First-principles data

Compound, Space group, System, Method, Remark, Result, measured
WMoAl10, P312, -, revPBE, -, average DOS within approximately ±0.4 eV of the Fermi level 0.190 states/eV per atom, -
rock-salt ScN, -, "(110) surface, 9.6 Å slab", CHGNet 0.3.0 (machine-learned potential), -, specific surface energy 1.50 J/m2, -
CaIn2, P63/mmc, "Sr_{Ca}, 1-in-12 replacement", PBE, -, substitution energy -0.04 eV, -
Hf5Zr2NbN8, Pm, -, PET-OMAD-S (machine-learned potential), -, arithmetic mean of the Voigt and Reuss shear moduli 146.4 GPa; E_Hill 369.8 GPa; VRH Poisson's ratio 0.263, -
Ta3N5, Cmcm, "(001) surface, 5.1 Å slab", HSE06@PBE, -, E_vac − E_CBM 3.97 eV, -
FeB, Pnma, "(001) surface, 9.9 Å slab", PBEsol, -, vacuum work function 4.86 eV, FeB (Pnma): work function 3.6 eV
Si3Ge3N8, Pm, -, HSEsol, -, calculated E_g 4.82 eV, -
BiSbTe3, -, 2D form, HSE06, -, ionization potential 5.62 eV, -
NbW2Mo3, C2/m, "(100) surface, 9.5 Å slab", PBEsol, -, specific surface energy 3.99 J/m2, -
InGaSSe, Cm, "sheet, 2 layers", PET-OMAD-S+D3(BJ) (machine-learned potential), -, energy of cleavage 0.49 J/m2, -
B2 AuMg, -, "(110) surface, 18.4 Å slab", optB86b-vdW, -, average DOS within approximately ±0.2 eV of the Fermi level 0.318 states/eV per atom, -
Sn3Ge2SiN8, Pm, "C_{N} (site 8 of 8), dopant: C, 6.25%", PW91, doubtful, calculated largest spacing between adjacent energy levels near the Fermi level 0.349 eV, -
CdZn3O4, Amm2, -, PBEsol, doubtful: the gap is so narrow that the bands may be inverted, average electron effective mass 0.09 m0, -
TaNb2N3, Amm2, -, PBEsol, -, average DOS within approximately ±0.4 eV of the Fermi level 0.107 states/eV per atom, -
TiNbGa2, Pmmm, "(110) surface, 11.4 Å film", LDA, -, average nearest-neighbor distance ⟨d_NN⟩ 2.714 Å; slab thickness between the outermost nuclei 9.525 Å; minimum interatomic distance 2.669 Å, -
antifluorite Mg2Sn, -, "(110) surface, 11.9 Å slab", r2SCAN, -, ionization potential 3.90 eV, -